First-principles data

Task: estimate the PBE0-D3(BJ)//ωB97X-D3(BJ) result for gas-phase H2S activation by Pt(CH3)2 through oxidative addition to yield PtH(CH3)2(SH) (remark: the same calculation in ωB97M-V missed its lab check on transition metals' reaction enthalpies; a species has a lower, rearranged form; the path may end in a higher isomer of the product).
Answer: molar reaction enthalpy ΔrH at T = 298 K -69.7 kJ/mol

Q: What does LC-ωPBE-D3(BJ)/SMD//B3LYP-D4 give for the aqueous oxidation of the Ge-Ge bond of Ge(OGeH3)2(GeH3)-GeH3 (a cluster model of germanium under its native oxide) by H2O2 (reactants plus 3 explicit H2O, etchant conc. 1 M, multistep oxidative route) (remark: this method missed its lab check; the change with temperature is unreliable; ωB97M-V's barriers for Ge and SiGe are far above those from measured etch rates)?
A: The log10 of the Eyring rate constant per bond (s⁻¹) at 80 °C and 1 M etchant is -11.2.

Task: estimate the DD-PBE0 on HSE06 geometries result for Fe on Ga's site next to interstitial Be in wurtzite GaN (P63mc) (charge +2, spin 5/2, about Cs symmetry, nucleus: Be with 3 N at 1.66 to 1.67 Å and 6 Ga at 2.26 to 2.61 Å, part of the defect, 3.75 Å from the atom with the most spin).
Answer: isotropic hyperfine coupling constant for ⁹Be -1.17 MHz, ⁹Be dipolar HFC constant A_dip (A∥ = A_iso + 2A_dip) -0.27 MHz, ⁹Be quadrupole coupling constant 1.78 MHz and integrated spin magnetization in the atom's Voronoi volume 0.017 electrons

Task: estimate the rev-vdW-DF2 result for the band of the antisymmetric N-H stretch of NH2 bonded to Si (the higher in wavenumber of 2 such; one mode per cell) at the reacting site before the step N-H* + Hf(NMe2)4 → N-Hf(NMe2)3* + HNMe2 on amorphous Si3N4 with 4.3 NH2 and 4.3 NH per nm² (1.2 nm² cell) (remark: not checked against measurements; one small patch, and a learned potential made the glass).
Answer: integrated IR absorption intensity per cell, polarised along the surface normal 2.9 km/mol

Task: estimate the r2SCAN-D4//rev-vdW-DF2 result for solid Cr(C11H12O)(CO)3 (C11H12O has SMILES C=C(C)C1Cc2ccccc2O1) (molecular crystal, P43212, Z = 8 (primitive cell)) (remark: the same calculation in rev-vdW-DF2 missed its lab check on differences between like compounds).
Answer: sublimation energy excluding zero-point and thermal contributions 117.4 kJ/mol, sublimation enthalpy at 298 K from the static energy with a −2RT correction 112.5 kJ/mol and change in D4 dispersion energy on sublimation (static, gas minus crystal) 65.4 kJ/mol

Q: What does PBEsol on rescaled r2SCAN geometries give for Br_i migration in NiSi (Pnma) (resting state: Br_Si + kicked-out Si) (remark: not checked against measurements; the small cell strains the interstitial, raising its energy; the small cell strains the saddle, raising its energy; reaching this path from the most stable site may cost more)?
A: The activation barrier for 3D migration neglecting zero-point vibrational energy is 2.24 eV and the ZPE-corrected 3D migration barrier (ZPE from r2SCAN) is 2.24 eV.

Q: What does PBEsol on r2SCAN geometries give for Ca solute in Si2Zr (Cmcm) (element-rich limits at μi = μi(pure element) or where a vacancy formation energy reaches zero, other compounds neglected) (remark: the same calculation in r2SCAN missed its lab check)?
A: The equilibrium activation energy for diffusion by the Si vacancy mechanism, relative to its most stable site (Zr-rich limit) is 0.75 eV and the activation energy for Si-vacancy-mediated diffusion at equilibrium under Si-rich conditions, referenced to the most stable site is 4.65 eV.

Q: What does r2SCAN give for an O atom (bonded to 2 In and 1 Ga; 3.94 Å from the defect) at an O vacancy holding one H (charge +1; as H on metal; the missing O was bonded to 4 In; nearest metals In at 2.1 Å, In at 2.1 Å, In at 2.4 Å, In at 2.5 Å and Ga at 3.4 Å) in amorphous In-Ga mixed oxide with a molar In-to-Ga ratio of 2:1 (remark: such values missed their lab check; a learned potential made the glass)?
A: The ¹⁷O C_Q is 5.29 MHz and the ηQ is 0.57.